Computed values

[rev-vdW-DF2] solid Ir(C15H23Si2)(cod) (C15H23Si2 has SMILES C[Si](C)(C)c1cc([Si](C)(C)C)[c-]2ccccc12), molecular solid, space group: P21/c, formula units per primitive cell: 4, packing: hypothetical, from the Co analog: mean Ir-C bond length = 2.212 Å, shortest H···H contact between neighboring molecules = 2.07 Å, shortest intermolecular C···H distance = 2.72 Å, shortest C···C contact between neighboring molecules = 3.43 Å